Computed values

| compound | symmetry | theory | result |
|---|---|---|---|
| NiRu$_2$Ga$_3$ | Cmmm | DFT-r2SCAN | closest Ru–Ga contact distance 2.51 angstrom; closest Ni–Ga contact distance 2.56 angstrom |
| Cr$_3$SeI$_4$Cl$_3$ | P3m1 | r²SCAN+U+rVV10 | closest Cr–Cl contact distance 2.39 angstrom; closest Cr–Se contact distance 2.49 angstrom; closest Cr–I contact distance 2.73 angstrom |
| CuAu$_2$Zn | I$\bar{4}$m2 | DFT-r2SCAN | closest Au–Zn contact distance 2.71 angstrom; closest Cu–Au contact distance 2.71 angstrom |
| Ti$_2$Co$_2$BiSb | Pm | DFT-r2SCAN | closest Ti–Co contact distance 2.47 angstrom; closest Co–Sb contact distance 2.52 angstrom; closest Co–Bi contact distance 2.57 angstrom |
| C$_{16}$H$_{12}$CdN$_6$O$_4$ | C2/c | r²SCAN+rVV10 | closest N–H contact distance 1.03 angstrom; closest C–H contact distance 1.08 angstrom; closest C–O contact distance 1.25 angstrom; closest C–N contact distance 1.31 angstrom; shortest C–C distance 1.38 angstrom; closest Cd–O contact distance 2.26 angstrom |
| SrPd$_2$SiAs | I4mm | DFT-r2SCAN | closest Pd–Si contact distance 2.45 angstrom; closest Si–As contact distance 2.46 angstrom; closest Sr–As contact distance 3.25 angstrom |
| CsNaNbCl6 | P-31c | r²SCAN+rVV10 | closest Nb–Cl contact distance 2.43 angstrom; closest Na–Cl contact distance 2.75 angstrom; closest Cs–Cl contact distance 3.42 angstrom |
| Sc2NiPt2Zn | Ibam | DFT-r2SCAN | closest Ni–Pt contact distance 2.58 angstrom; closest Pt–Zn contact distance 2.61 angstrom; closest Sc–Pt contact distance 2.74 angstrom |
| RbBe$_2$PuCl$_8$ | R$\bar{3}$ | r²SCAN+rVV10 | closest Be–Cl contact distance 1.93 angstrom; closest Pu–Cl contact distance 2.74 angstrom; closest Rb–Cl contact distance 3.54 angstrom |
| Ba2Pd6GaB | R-3m | DFT-r2SCAN | closest Pd–B contact distance 2.14 angstrom; closest Pd–Ga contact distance 2.61 angstrom; closest Ba–Pd contact distance 3.17 angstrom |
| NaAcCoO$_4$ | P2$_1$/m | r²SCAN+U | closest Co–O contact distance 1.78 angstrom; closest Na–O contact distance 2.24 angstrom; closest Ac–O contact distance 2.48 angstrom |
| MgAg$_2$ | I4/mmm | DFT-r2SCAN | closest Mg–Ag contact distance 2.84 angstrom |
| Na$_5$LiBr$_6$ | C2/m | r²SCAN+rVV10 | closest Li–Br contact distance 2.81 angstrom; closest Na–Br contact distance 2.91 angstrom |
| Sc$_4$NiAu$_3$ | P4/mmm | DFT-r2SCAN | closest Sc–Ni contact distance 2.78 angstrom; closest Sc–Au contact distance 2.91 angstrom |
| AgGaMo2O8 | P-3m1, #164 | DFT-r2SCAN | closest Mo–O contact distance 1.71 angstrom; closest Ga–O contact distance 1.95 angstrom; closest Ag–O contact distance 2.54 angstrom |
| SrAg$_4$Zn | P$\bar{6}$m2 | DFT-r2SCAN | closest Ag–Zn contact distance 2.74 angstrom; shortest Ag–Ag distance 2.78 angstrom; closest Sr–Ag contact distance 3.33 angstrom |
| LiBaAlF$_6$ | P2$_1$/c | DFT-r2SCAN | closest Al–F contact distance 1.77 angstrom; closest Li–F contact distance 1.82 angstrom; closest Ba–F contact distance 2.62 angstrom |
| Rb$_2$ZnNiF$_6$ | Fm$\bar{3}$m | r²SCAN+U | closest Ni–F contact distance 2.04 angstrom; closest Zn–F contact distance 2.05 angstrom; closest Rb–F contact distance 2.89 angstrom |
| TbNi4B | P6/mmm | DFT-r2SCAN | closest Ni–B contact distance 2.02 angstrom; shortest Ni–Ni distance 2.46 angstrom; closest Tb–B contact distance 2.85 angstrom; closest Tb–Ni contact distance 2.85 angstrom |
| CsTlRuCl$_6$ | P312 | r²SCAN+rVV10 | closest Ru–Cl contact distance 2.35 angstrom; closest Tl–Cl contact distance 2.73 angstrom; closest Cs–Cl contact distance 3.41 angstrom |
| MgRuGa | I4mm | DFT-r2SCAN | closest Ru–Ga contact distance 2.53 angstrom; closest Mg–Ga contact distance 2.72 angstrom |
| Mg2Ga2SeS4 | P-3m1 | r²SCAN+rVV10 | closest Ga–S contact distance 2.18 angstrom; closest Mg–S contact distance 2.53 angstrom; closest Mg–Se contact distance 2.70 angstrom |
| NaLi4ReO6 | C2/m | DFT-r2SCAN | closest Re–O contact distance 1.87 angstrom; closest Li–O contact distance 2.03 angstrom; closest Na–O contact distance 2.21 angstrom |
| BaLa$_2$Ru | R3m | DFT-r2SCAN | closest La–Ru contact distance 2.85 angstrom; closest Ba–La contact distance 4.23 angstrom |
| HgCrNpO6 | C2/c | r²SCAN+U | closest Cr–O contact distance 1.84 angstrom; closest Np–O contact distance 1.98 angstrom; closest Hg–O contact distance 2.06 angstrom |
| PdAu$_6$Zn$_2$ | C2/m | DFT-r2SCAN | closest Au–Zn contact distance 2.61 angstrom; closest Pd–Au contact distance 2.82 angstrom |
| TlSn$_2$VCl$_8$ | P$\bar{1}$ | r²SCAN+U+rVV10 | closest V–Cl contact distance 2.35 angstrom; closest Sn–Cl contact distance 2.61 angstrom; closest Tl–Cl contact distance 3.14 angstrom |
| Mg$_2$Pd$_5$Zn$_5$ | C2/m | DFT-r2SCAN | closest Pd–Zn contact distance 2.57 angstrom; closest Mg–Pd contact distance 2.64 angstrom |
| AsHSe$_2$ | P$\bar{1}$ | r²SCAN+rVV10 | closest H–Se contact distance 1.47 angstrom; closest As–Se contact distance 2.40 angstrom |
| Li$_2$LaLuPd$_2$Sn$_2$ | P$\bar{4}$m2 | DFT-r2SCAN | closest Lu–Pd contact distance 2.86 angstrom; closest Pd–Sn contact distance 2.86 angstrom; closest Li–Lu contact distance 2.89 angstrom; closest Li–Sn contact distance 2.89 angstrom; closest Li–La contact distance 3.01 angstrom |
| CrNiIr | Imm2 | DFT-r2SCAN | closest Cr–Ir contact distance 2.58 angstrom; closest Cr–Ni contact distance 2.59 angstrom |
| MgIn$_2$As$_2$ | P6$_3$/mmc | DFT-r2SCAN | closest In–As contact distance 2.69 angstrom; closest Mg–As contact distance 2.85 angstrom |